DFT results

When a two-dimensional (2D) nanosheet of Ge4H is calculated with GGA-PBE, the unit cell dimension a is 4.072 Å and the separation of the outermost nuclei along the surface normal is 13.81 Å. We ran GGA-PBE on a sheet of Sb2STe2 (remark: doubtful) and found that its electron affinity is 4.80 eV. We ran WC on ordered SrAl0.5In0.5Sn (P63mc) (remark: doubtful: it includes the strain energy of another functional's geometry) and found that its ΔEf is -0.52 eV/atom. When the neutral oxygen vacancy (VO) (site 3 of 6) in ordered Hf0.75Zr0.25O2 (Amm2) (24-atom cell, from the pure elements) is calculated with GGA-PBEsol, the formation energy is 6.19 eV. When substitutional gallium on the silicon site (GaSi) (site 3 of 3) in ordered Sn0.125Si0.375Ge0.5 (C2) (1 in 12) is calculated with optB88-vdW (remark: doubtful: it includes the strain energy of another functional's geometry), the substitutional energy is -0.10 eV. We ran LDA on ZrWC (P3m1) (remark: doubtful: it includes the strain energy of another functional's geometry) and found that its ΔEf is -0.38 eV/atom. When a neutral Ge vacancy in Si2GeSn (Pmm2) (32-atom cell, from the pure elements) is calculated with GGA-PBE (remark: doubtful: it includes the strain energy of another functional's geometry), the formation energy is 1.70 eV. When a (1 1 0)-oriented B1 barium sulfide surface (17.8 Å film) is calculated with LDA, the surface energy per unit area is 0.80 J/m².